According to DFT-r2SCAN, the Na5Ag2Tl5(01-12) surface in R-3m has a surface energy of 0.37 J/m².
According to r²SCAN+rVV10, the (001) surface of Pd2S3 in Pmmn has a surface energy of 0.13 J/m².
According to r²SCAN+rVV10, the zinc-blende Ge0.5Si0.5(100) surface (remark: may be polar) has a surface energy of 1.47 J/m².
At the DFT-r2SCAN level, the ordered BaHf0.5Ti0.5O3(310) surface in P4mm shows a surface energy of 1.35 J/m².
According to DFT-r2SCAN, the TiSb2(112) surface in I4/mcm has a surface energy of 0.84 J/m².
According to DFT-r2SCAN, the Li4Ca3Si2N6(001) surface in C2/m has a surface energy of 1.16 J/m².
According to r²SCAN+rVV10, the SrZnO2(012) surface in Pnma has a surface energy of 1.30 J/m².
According to DFT-r2SCAN, the chalcopyrite BeGeP2(100) surface has a surface energy of 1.18 J/m².